Computed values

crystal & space group & theory & result \\
\hline
CuPt$_2$Rh & R-3m, #166 & r²SCAN & absorption cross section per unit volume of a small sphere in water from 400 to 700 nm 12 μm²/μm³; absorption cross section per unit volume of a small sphere in water from 700 to 1350 nm 2.0 μm²/μm³ \\
Al$_2$Ba$_3$Sn$_2$ & Immm, #71 & r²SCAN & plasma energy 1.95 eV; r.m.s. Fermi speed 3.86 ×10⁵ m/s; bulk resistivity × electron mean free path 52.2 ×10⁻¹⁶ Ω m²; plasma frequency along the direction where it is lowest 0.64 eV; Drude plasma energy (maximum over directions) 2.59 eV; ρλ along the most favorable axis 30.3 ×10⁻¹⁶ Ω m² \\
Ga$_2$GeNa$_2$O$_6$ & C2/m, #12 & r2SCAN shifted to the HSE06 gap & long-wavelength refractive index 1.75; clamped-ion dielectric permittivity ε(∞) 3.05; index of refraction at 589 nm 1.77; static electronic birefringence 0.082; 589 nm birefringence 0.086; Abbe number 53 \\
O$_{13}$P$_4$Pb$_3$ & P-1, #2 & r2SCAN shifted to the HSE06 gap with spin–orbit coupling & n(589 nm, E nearly ⊥ ac) 1.88; refractive index at 589 nm in a direction 19° from the a axis 1.89; index of refraction at 589 nm for light polarized 34° from the c-axis 1.90 \\